With r2SCAN, we obtain for substitutional nitrogen on the boron site in Pd2B [Pnnm, #58] (substitution level 1/8) a density of states within about 0.4 eV of the Fermi energy of 0.257 states/eV per atom. With HSE06, we obtain for a neutral vacant oxygen site in Ba2RuSnO6 [Fm-3m, #225] (30-atom host supercell) a total spin magnetic moment of the cell of 6 Bohr magnetons and a maximum site-projected spin moment of 1.325 Bohr magnetons. Calculations on substitutional phosphorus on the gallium site in chalcopyrite CuGaS2 (substitution level 1/8) with r2SCAN yield a substitution energy of 3.41 eV. Calculations on Ba6ScPbO2 [Fm-3m, #225] with HSE06 yield a calculated band gap E_g of 0.00 eV. Calculations on substitutional copper on the zinc site in Ag4Zn [C2/m, #12] (substitution level 1/7) with PBEsol yield a density of states within about 0.4 eV of the Fermi energy of 0.264 states/eV per atom. With vdW-DF3-opt2, we obtain for a neutral vacant tin site (site 1 of 2) in HfZrSn2S8 [I-4m2, #119] (24-atom simulation cell, with respect to the elemental phases) (remark: doubtful: it includes the strain energy of another functional's geometry) an energy of formation of 3.35 eV. Calculations on K2Na2PbO4 [C2/m, #12] with SevenNet-l3i5 (machine-learned potential) yield a G_VRH of 25.40 GPa, a VRH Young's modulus of 62.96 GPa, an ω_max(Γ) of the simulation cell of 461.1 cm-1, a ν_VRH of 0.240, a longitudinal wave velocity of the polycrystalline aggregate of 4.250 km/s and a v_t (polycrystal) of 2.487 km/s. Calculations on substitutional iodine on the chlorine site (4-fold site) in KCl3 [P-1, #2] (substitution level 1/24) with HSE06 yield a calculated maximum gap around the Fermi energy of 3.105 eV and a calculated energy gap between occupied and unoccupied states of 3.105 eV.